DFT results

revTPSS predicts that copper germanide (Cu5Ge2) (Cmcm) has a volume of 13.0 Å³/atom.
r2SCAN predicts that potassium nickel phosphide (K2NiP2) (Cmcm) (remark: another defect is cheaper) has an energy of the cheapest swap of two unlike atoms of 3.20 eV.
r2SCAN predicts that a (1 3 1)-oriented surface of nickel boride (Ni5B3) (Cmcm) (no spin) has a work function of 5.31 eV.
r2SCAN predicts that manganese silicide (Mn8Si) (Fmm2) has a shear modulus of 58 GPa and a Young's modulus of 141 GPa.
RPBE gives a (0 1 0)-oriented surface of Cu2GeTe3 (Imm2) (slab: large) an adsorption energy of O by RPBE of 1.719 eV.
r2SCAN gives yttrium indium nitride (YIn7N8) (Cm) a bulk modulus of 136 GPa.
r2SCAN predicts that interstitial P in MgZr4N5 (I4/m) has a change of the cell's net moment with one P atom added of 0.00 μB.
r2SCAN gives a neutral vacant Co site in FeCoPt2 intermetallic (P4/mmm) (Co-rich) a formation energy of 1.33 eV.
r²SCAN+rVV10 gives Sr2Ti2O5Cl2 (I4/mmm) a formation energy of -3.25 eV/atom.
r2SCAN gives the (110) surface of MgZr2Cu (P4mm) a surface energy of 1.59 J/m2.
r²SCAN+rVV10 gives NZP-type CaZr4(PO4)6 a magnetic moment of 0.00 μB/atom.
r²SCAN+rVV10, against HSE06's band edges predicts that interstitial Br in Ag2CuPTe4 (I-4) has a defect's donor level, below the conduction-band bottom of 0.39 eV, a defect's acceptor level, above the valence-band top of 0.09 eV and a defect's deepest level, from the nearer band edge of 0.09 eV.
r2SCAN predicts that a (1 0 0)-oriented surface of rhodium telluride (RhTe2) (Pa-3) (remark: on (100), O next to Te, H to Rh) has a barrier to splitting gaseous H2O in r2SCAN of 1.22 eV, a barrier to splitting adsorbed H2O in r2SCAN of 1.44 eV, a transition-state energy for splitting H2O in r2SCAN of 1.217 eV and an energy of H2O's fragments side by side in r2SCAN of 0.71 eV.
r2SCAN gives a (1 0 0)-oriented surface of TaW5 intermetallic (Cmmm) a surface energy of 3.45 J/m2.
r²SCAN+rVV10 gives a (0001)-oriented surface of calcium copper tin phosphide (Ca3Cu2Sn2P4) (P-3m1) a surface energy of 0.19 J/m2.
r²SCAN+rVV10 predicts that the (015) surface of Ba3Pt4Sb4 (Immm) has a work function of 3.82 eV.
r²SCAN+rVV10 gives zinc beryllium selenide (ZnBe2Se3) (Fdd2) a density-of-states mass of the electrons of 0.43 mₑ, a density-of-states mass of the holes of 1.32 mₑ, an electrons' least distance to the next band, among the states near their edge of 0.00 eV, an electron mass in the lightest direction of 0.28 mₑ, an electron mass in the heaviest direction of 0.79 mₑ and a distance from the electrons' edge to the other spin's of 0.00 eV.
the study of doping limits (r²SCAN, against HSE06's band edges) gives Zn2GeSe4 (I-42m) a n-type doping limit below the conduction-band bottom of 0.58 eV, a p-type doping limit above the valence-band top of 0.42 eV and a higher doping limit of 0.58 eV.
TDDFT on the F centre (PBE0, in an embedded cluster) gives Cs2SrCl4 (I4/mmm) a mean energy of the F centre's absorption band by TDDFT of 2.06 eV, a photon energy of the lowest part of the F centre's band by TDDFT of 1.91 eV and a splitting of the F centre's band by TDDFT of 0.45 eV.
r²SCAN+rVV10 gives neodymium bismuth telluride (Nd4Bi3Te) (I4/mmm) (remark: 4f moments left out) a magnetic moment of 0.00 μB/atom.
r2SCAN gives a (11-20)-oriented surface of nickel hafnium antimonide (Ni2HfSb) (P63/mmc) (no spin) a surface energy of 1.70 J/m2.
r2SCAN gives a (1 0 1)-oriented surface of CaIrSn intermetallic (Pnma) an adsorption energy of O by r2SCAN of -0.57 eV.
r2SCAN gives a (1 0 1)-oriented surface of tantalum iron arsenide (TaFeAs) (Pnma) a surface energy of 1.83 J/m2.
HSE06 predicts that NiPTe3 (C2/m) has a computed band gap of 0.80 eV.
RPA on RPBE's orbitals, for r²SCAN+rVV10's lowest face predicts that rock-salt ZrN (Fm-3m) has a surface energy by the RPA of 1.89 J/m².
r²SCAN+rVV10 gives a (2 0 1)-oriented surface of Y2Cu2Ag intermetallic (P4/mbm) a surface energy of 1.30 J/m2.
r2SCAN gives HfIrZn (Pnma) a volume of 16.7 Å³/atom.
r2SCAN predicts that a (0001)-oriented surface of Ta2GaC MAX phase has an adsorption energy of whole H2O in r2SCAN of -0.77 eV.
PBEsol predicts that niccolite (NiAs) has a shear modulus of 53 GPa and a Young's modulus of 144 GPa.
r2SCAN gives a (1 0 0)-oriented surface of barium iridium oxide (Ba3IrO5) (Immm) (slab: large) an adsorption energy of CH3 by r2SCAN of -0.52 eV.
band alignment in G0W0 (on r²SCAN's bands) predicts that a (1 1 0)-oriented surface of chalcopyrite MgSnAs2 (against: GaAs) (remark: about 0.3 eV less on a face of like energy) has an ionisation energy by G0W0 of 5.97 eV, an electron affinity by G0W0 of 4.48 eV and a barrier for holes from GaAs by G0W0 of 0.24 eV.
r2SCAN gives alpha-SrTa2O6 a depth of the self-trapped hole's level of 2.13 eV and a hole self-trapping energy of 0.817 eV.